Computed values

compound, space group, case, functional, result
wurtzite aluminium nitride, "P6₃mc, no. 186", "Hf atom occupying an Al lattice site neighboring a N monovacancy (Hf(Al)–V(N)), charge 0, spin 1, about Cs symmetry, nucleus: N with 4 Al at 1.87 to 1.91 Å, 3.57 Å from the atom with the most spin, mean of 2 alike", HSE06, isotropic ¹⁴N hfcc 10.1 MHz; ¹⁴N anisotropic hyperfine constant b (A∥ = a + 2b) 1.30 MHz; ¹⁴N nuclear quadrupole coupling constant -0.17 MHz; asymmetry parameter η 0.57; spin-up minus spin-down electron count in the atom's Voronoi cell 0.059 electrons; atomic s spin population ρs (PAW sphere) 0.007 electrons
wurtzite gallium mononitride, "P6₃mc, no. 186", "Ca atom occupying a Ga lattice site neighboring a Fe atom occupying a Ga lattice site (Ca(Ga)–Fe(Ga)), charge 0, spin 2, about Cs symmetry, nucleus: N with 1 Fe at 1.82 Å, 2 Ga at 1.96 Å and 1 Ca at 2.28 Å, 1.82 Å from the atom with the most spin", PBEsol on HSE06 geometries, isotropic ¹⁴N hfcc 4.08 MHz; ¹⁴N anisotropic hyperfine constant b (A∥ = a + 2b) -1.76 MHz; ¹⁴N nuclear quadrupole coupling constant 1.27 MHz; spin-up minus spin-down electron count in the atom's Voronoi cell 0.156 electrons